Simulation summary

low quartz (SiO2), As-S pair (As(Si)–S(O)), charge-state-specific ground-state geometry | r²SCAN (remark: not checked against measurements) | relaxation volume ΔV_rel of the 0 charge state: 28.9 Å^3
rutile GeO2 [P42/mnm, tetragonal], Sn-vacancy pair (Sn(Ge)–V(Ge)), in the most stable geometry along its diffusion pathway | r²SCAN (remark: a rival form or path lies close; not checked against measurements) | relaxation volume for q = -4, E_F at the VBM: 18.8 Å^3 | Ω_rel for q = -4 with E_F at the conduction-band minimum: -14.1 Å^3
wurtzite AlN [P63mc], Ca on Al's site next to Si on Al's site, in its lowest form at each charge | DD-r2SCAN (remark: not checked against measurements) | relaxation volume for q = +1, E_F at the VBM: 8.4 Å^3 | Ω_rel for q = +1 with E_F at the conduction-band minimum: 15.4 Å^3 | sensitivity of the defect formation energy to biaxial tensile strain in the (001) plane, charge state +1, electron chemical potential at the VBM: -114 meV/% | minimum ∂E_form/∂ε over orientations, uniaxial tension along [100] with lateral relaxation, charge state +1, Fermi level at E_v: -66 meV/% | strain coefficient of the formation energy (tension positive) for uniaxial loading along [100] with free lateral relaxation, most positive over orientations, charge +1, Fermi level at E_V: -28 meV/%
ordered Hf0.5Zr0.5O2 [Pc, monoclinic], F-Y pair (F(O)–Y(Hf)), chemically ordered alloy, most stable configuration at every charge state | HSE06 (remark: not checked against measurements) | relaxation volume for q = -2, E_F at the VBM: 11.5 Å^3 | Ω_rel for q = -2 with E_F at the conduction-band minimum: 8.0 Å^3 | sensitivity of the defect formation energy to biaxial tensile strain in the (001) plane, charge state -2, electron chemical potential at the VBM: -122 meV/% | formation energy change per unit tensile strain under [100] uniaxial stress, q = -2, E_F at the valence band maximum: 11 meV/%
sapphire (Al2O3), substitutional Pt impurity at the Al site, charge-state-specific ground-state geometry | HSE06 (remark: not checked against measurements) | relaxation volume ΔV_rel of the 0 charge state: 9.0 Å^3
Ga1 N1, Fe-O pair (Fe(Ga)–O(N)), charge-state-specific ground-state geometry | DD-r2SCAN (remark: not checked against measurements) | relaxation volume for q = +1, E_F at the VBM: 1.5 Å^3 | Ω_rel for q = +1 with E_F at the conduction-band minimum: 7.6 Å^3 | sensitivity of the defect formation energy to biaxial tensile strain in the (001) plane, charge state +1, electron chemical potential at the VBM: -73 meV/% | minimum ∂E_form/∂ε over orientations, uniaxial tension along [100] with lateral relaxation, charge state +1, Fermi level at E_v: -28 meV/% | strain coefficient of the formation energy (tension positive) for uniaxial loading along [100] with free lateral relaxation, most positive over orientations, charge +1, Fermi level at E_V: -18 meV/%
As1 Ga1, interstitial Ta, charge-state-specific ground-state geometry | HSE06 | relaxation volume for q = +1, E_F at the VBM: 13.9 Å^3 | Ω_rel for q = +1 with E_F at the conduction-band minimum: 32.6 Å^3 | sensitivity of the defect formation energy to biaxial tensile strain in the (001) plane, charge state +1, electron chemical potential at the VBM: -72 meV/% | minimum ∂E_form/∂ε over orientations, uniaxial tension along [110] with lateral relaxation, charge state +1, Fermi level at E_v: -45 meV/% | strain coefficient of the formation energy (tension positive) for uniaxial loading along [110] with free lateral relaxation, most positive over orientations, charge +1, Fermi level at E_V: -25 meV/%
beta-Ga2O3 [C2/m, monoclinic], Li-S pair (Li(Ga)–S(O)), charge-state-specific ground-state geometry | DD-r2SCAN (remark: not checked against measurements) | relaxation volume ΔV_rel of the 0 charge state: 7.4 Å^3 | biaxial strain coefficient of the formation energy, (001) plane, tensile strain positive, charge state q = 0: -85 meV/% | ∂E_form/∂ε for [100] uniaxial loading with free lateral relaxation, tensile strain positive, charge 0: -51 meV/%
monoclinic ZrO2, C-Ga pair (C(O)–Ga(Zr)), charge-state-specific ground-state geometry | r²SCAN (remark: not checked against measurements) | relaxation volume for q = +2, E_F at the VBM: 1.3 Å^3 | Ω_rel for q = +2 with E_F at the conduction-band minimum: 1.5 Å^3
Te1 Zn1, P-H pair (P(Te)–H(i)), charge-state-specific ground-state geometry | HSE06 (remark: the pair may not be bound; not checked against measurements) | relaxation volume for q = -2, E_F at the VBM: -13.0 Å^3 | Ω_rel for q = -2 with E_F at the conduction-band minimum: -48.1 Å^3 | min. slope of formation energy vs. (001) biaxial tensile strain across orientational variants of the defect, q = -2, E_F = VBM: 21 meV/% | biaxial strain coefficient of the defect formation energy ((001) plane, tensile positive), highest value over all orientations, charge state -2, Fermi energy at the valence-band edge: 48 meV/% | minimum ∂E_form/∂ε over orientations, uniaxial tension along [110] with lateral relaxation, charge state -2, Fermi level at E_v: 6 meV/% | strain coefficient of the formation energy (tension positive) for uniaxial loading along [110] with free lateral relaxation, most positive over orientations, charge -2, Fermi level at E_V: 30 meV/%
MgO [Fm-3m], Sc on Mg's site next to a vacancy of Mg, in the lowest form on its migration path | r²SCAN (remark: not checked against measurements) | relaxation volume for q = -1, E_F at the VBM: 5.3 Å^3 | Ω_rel for q = -1 with E_F at the conduction-band minimum: -4.5 Å^3
m-HfO2, Sr-W pair (Sr(Hf)–W(Hf)), charge-state-specific ground-state geometry | DD-r2SCAN (remark: not checked against measurements) | relaxation volume for q = -2, E_F at the VBM: 13.8 Å^3 | Ω_rel for q = -2 with E_F at the conduction-band minimum: 11.3 Å^3
cubic Y2O3, Hf-N pair (Hf(Y)–N(O)), charge-state-specific ground-state geometry | r²SCAN (remark: not checked against measurements) | relaxation volume ΔV_rel of the 0 charge state: -5.9 Å^3 | lowest (most negative or least positive) strain derivative of the formation energy among defect orientations, (001) biaxial tension, q = 0: 43 meV/% | largest (most positive or least negative) strain derivative of the formation energy among defect orientations, (001) biaxial tension, q = 0: 61 meV/% | dE_f/dε for uniaxial stress ∥ [110] (ε > 0 in tension, q = 0, min. over orientations): -5 meV/% | dE_f/dε for uniaxial stress ∥ [110] (ε > 0 in tension, q = 0, max. over orientations): 39 meV/%
4H-SiC [P63mc], B on C's site next to S on C's site, in its lowest form at each charge | DD-r2SCAN (remark: not checked against measurements) | relaxation volume for q = +1, E_F at the VBM: 14.3 Å^3 | Ω_rel for q = +1 with E_F at the conduction-band minimum: 14.8 Å^3 | sensitivity of the defect formation energy to biaxial tensile strain in the (001) plane, charge state +1, electron chemical potential at the VBM: -426 meV/% | minimum ∂E_form/∂ε over orientations, uniaxial tension along [100] with lateral relaxation, charge state +1, Fermi level at E_v: -171 meV/% | strain coefficient of the formation energy (tension positive) for uniaxial loading along [100] with free lateral relaxation, most positive over orientations, charge +1, Fermi level at E_V: -169 meV/%
O1 Zn1, Ga-vacancy pair (Ga(Zn)–V(Zn)), charge-state-specific ground-state geometry | HSEsol (remark: not checked against measurements) | relaxation volume for q = +1, E_F at the VBM: 3.8 Å^3 | Ω_rel for q = +1 with E_F at the conduction-band minimum: 6.1 Å^3 | sensitivity of the defect formation energy to biaxial tensile strain in the (001) plane, charge state +1, electron chemical potential at the VBM: -30 meV/% | minimum ∂E_form/∂ε over orientations, uniaxial tension along [100] with lateral relaxation, charge state +1, Fermi level at E_v: -17 meV/% | strain coefficient of the formation energy (tension positive) for uniaxial loading along [100] with free lateral relaxation, most positive over orientations, charge +1, Fermi level at E_V: -4 meV/%
diamond cubic Si [Fd-3m], In on Si's site next to S on Si's site, in its lowest form at each charge | HSE06 | relaxation volume for q = +1, E_F at the VBM: 10.5 Å^3 | Ω_rel for q = +1 with E_F at the conduction-band minimum: 7.7 Å^3 | sensitivity of the defect formation energy to biaxial tensile strain in the (001) plane, charge state +1, electron chemical potential at the VBM: -81 meV/% | minimum ∂E_form/∂ε over orientations, uniaxial tension along [110] with lateral relaxation, charge state +1, Fermi level at E_v: -40 meV/% | strain coefficient of the formation energy (tension positive) for uniaxial loading along [110] with free lateral relaxation, most positive over orientations, charge +1, Fermi level at E_V: -36 meV/%
BN [F-43m], Sn on B's site next to a vacancy of B, in the lowest form on its migration path | HSE06 (remark: not checked against measurements) | relaxation volume for q = -2, E_F at the VBM: 16.7 Å^3 | Ω_rel for q = -2 with E_F at the conduction-band minimum: 15.6 Å^3
N1 Ta1 [P-62m, hexagonal], He trapped at a vacancy of N, He coordination: 3 Ta + 1 N | r²SCAN (remark: rough, from a coarse k-mesh) | relaxation volume: 2.4 Å^3
Si2 Ti1 [Fddd, orthorhombic], added Cl atom, on the Si sublattice, displacing the host Si, axes ordered a < b < c | r²SCAN | ΔV_rel, 192-site supercell: 21.7 Å^3 | nearest defect atom–Ti distance: 2.49 Å | Q_Bader(Cl), defect atom: -0.83 e
HfSiO4 [I41/amd], N on O's site next to Y on Hf's site, in its lowest form at each charge | r²SCAN (remark: the pair may not be bound; not checked against measurements) | relaxation volume for q = -2, E_F at the VBM: 13.1 Å^3 | Ω_rel for q = -2 with E_F at the conduction-band minimum: 5.2 Å^3 | sensitivity of the defect formation energy to biaxial tensile strain in the (001) plane, charge state -2, electron chemical potential at the VBM: -226 meV/% | minimum ∂E_form/∂ε over orientations, uniaxial tension along [100] with lateral relaxation, charge state -2, Fermi level at E_v: -113 meV/% | strain coefficient of the formation energy (tension positive) for uniaxial loading along [100] with free lateral relaxation, most positive over orientations, charge -2, Fermi level at E_V: -102 meV/%